DFT results

Within r²SCAN, Tl2PuF6 [P4_2/mnm, #136] is found to have a hole effective density of states (Nv) at 300 K of 2e+21 cm⁻³, a splitting between the top valence band and the next same-spin band of 0.00 eV and an absolute energy difference between the majority- and minority-spin VBMs of 1.00 eV.
PbNbF6 [C2/m, #12] was studied in r²SCAN, where its hole effective density of states (Nv) at 300 K equals 2.7e+20 cm⁻³.
CoGaCr2O6 [R3, #146] was studied in r²SCAN+U, where its hole effective density of states (Nv) at 300 K equals 9e+20 cm⁻³, its splitting between the top valence band and the next same-spin band equals 0.03 eV and its absolute energy difference between the majority- and minority-spin VBMs equals 0.90 eV.
Y2VO5 [C2/c, #15] was studied in r²SCAN+U, where its hole effective density of states (Nv) at 300 K equals 3.8e+20 cm⁻³, its splitting between the top valence band and the next same-spin band equals 0.00 eV and its absolute energy difference between the majority- and minority-spin VBMs equals 2.52 eV.